First-principles data

| compound | space group | system | theory | remark | specific surface energy [J/m^2] | measured |
|---|---|---|---|---|---|---|
| CrMo₃N₄ | P6̄m2 | (112̄0) face, 7.0 Å film | r²SCAN | doubtful | 2.47 | - |
| AlPt | P4/mmm | (110) face, 13.7 Å film | SevenNet-l3i5 (machine-learned potential) | - | 1.02 | - |
| KH | Fm-3m | (110) surface, 7.9 Å film | LDA (VWN) | doubtful: it includes the strain energy of another functional's geometry | 0.38 | - |
| Al₆CuNi₂Pt | P3m1 | (112̄0) face, 8.2 Å film | r2SCAN+rVV10 | doubtful: it includes the strain energy of another functional's geometry | 1.80 | - |
| ordered Mg₀.₈Cd₀.₂S | I4̄m2 | (100) face, 6.0 Å film | PET-OMAD-S+D3(BJ) (machine-learned potential) | - | 0.82 | - |
| Mo₄Nb₃ | C2/m | (110) face, 8.7 Å film | PET-MAD-S 1.6 (machine-learned potential) | - | 2.77 | - |
| Nb | Im3̄m | (111) face, 17.9 Å film | EAM (force field) | - | 2.47 | Nb (Im-3m): mean surface energy 2.1 J/m² (high temperature, near melting point) |
| PtTiSi₂ | Pmn2₁ | (100) face, 6.0 Å film | RPBE | doubtful: it includes the strain energy of another functional's geometry | 0.97 | - |
| Cr₂Nb₂CN | P4mm | (110) face, 4.3 Å film | r²SCAN | doubtful | 2.14 | - |
| Al₃CoTaTi | Amm2 | (010) face, 7.5 Å film | GGA-PBEsol | - | 1.96 | - |
| MgGaN | P4/nmm | (100) surface, 7.9 Å film | PBEsol+D3(BJ) | doubtful: it includes the strain energy of another functional's geometry | 1.97 | - |
| RuO₂ | P4₂/mnm | (001) face, 7.7 Å film | WC | doubtful: it includes the strain energy of another functional's geometry | 2.02 | - |
| Ti2VC2N | I4mm | (110) surface, 8.4 Å film | PET-MAD-S 1.6 (machine-learned potential) | - | 1.54 | - |
| TaHfSi | Pnma | (010) face, 7.2 Å film | optB88-vdW | doubtful: it includes the strain energy of another functional's geometry | 2.69 | - |
| Mg₂Au₃ | P3̄m1 | (0001) face, 16.8 Å film | CHGNet 0.3.0 (machine-learned potential) | - | 0.11 | - |
| NiMg₃C₄ | Immm | (010) face, 8.6 Å film | GGA-PBE | doubtful: it includes the strain energy of another functional's geometry | 0.53 | - |